## Cd4O3SSbY (#99)
DFT (PBE) results
density: 6.108 g/cm³
mean distance to the nearest neighbour: 2.316 Å
lattice constant a: 4.913 Å
lattice constant c: 8.337 Å
mean distance from O to its 4 nearest neighbours: 2.371 Å
mean distance from S to its 4 nearest neighbours: 2.542 Å

## CaGe4MgO10 (#1)
MACE-MPA-0 (machine-learned potential) results
formation energy: -2.15 eV/atom